First-principles data

r2SCAN run on CaRhZn4 intermetallic (F-43m) finished: mean atoms-in-molecules (AIM) charge on Ca = 1.31 e, mean atoms-in-molecules (AIM) charge on Rh = -0.83 e, mean atoms-in-molecules (AIM) charge on Zn = -0.12 e
r2SCAN run on CeFeSiN (P4/nmm) finished: mean atoms-in-molecules (AIM) charge on Ce = 1.74 e, mean atoms-in-molecules (AIM) charge on Fe = -0.02 e, mean atoms-in-molecules (AIM) charge on Si = 0.31 e, mean atoms-in-molecules (AIM) charge on N = -2.03 e
r2SCAN run on calcium silver rhodium oxide (CaAg3Rh4O12) (Im-3) finished: mean atoms-in-molecules (AIM) charge on Ag = 1.17 e, mean atoms-in-molecules (AIM) charge on Ca = 1.64 e, mean atoms-in-molecules (AIM) charge on Rh = 1.55 e, mean atoms-in-molecules (AIM) charge on O = -0.95 e
r2SCAN run on manganese nickel silicide (MnNiSi) (Pnma) finished: mean atoms-in-molecules (AIM) charge on Mn = 0.67 e, mean atoms-in-molecules (AIM) charge on Ni = -0.60 e, mean atoms-in-molecules (AIM) charge on Si = -0.07 e
r2SCAN run on MgIrGe (P4/nmm) finished: mean atoms-in-molecules (AIM) charge on Mg = 1.61 e, mean atoms-in-molecules (AIM) charge on Ir = -1.20 e, mean atoms-in-molecules (AIM) charge on Ge = -0.41 e
r2SCAN run on RhPt14Sb (Cmmm) finished: mean atoms-in-molecules (AIM) charge on Rh = 0.10 e, mean atoms-in-molecules (AIM) charge on Pt = -0.08 e, mean atoms-in-molecules (AIM) charge on Sb = 1.04 e
r2SCAN run on NiRh5Al4 intermetallic (P4/mmm) finished: mean atoms-in-molecules (AIM) charge on Ni = 0.25 e, mean atoms-in-molecules (AIM) charge on Rh = -1.72 e, mean atoms-in-molecules (AIM) charge on Al = 2.09 e
r2SCAN+rVV10 run on Na2H2P2O6·6H2O (C2/c) finished: mean atoms-in-molecules (AIM) charge on Na = 0.89 e, mean atoms-in-molecules (AIM) charge on H = 0.63 e, mean atoms-in-molecules (AIM) charge on P = 3.04 e, mean atoms-in-molecules (AIM) charge on O = -1.39 e